PET-OMat-S (machine-learned potential) gives gamma-Si3N4 (space group #227) a relative energy vs. the I-43d polymorph of 56.34 meV atom⁻¹.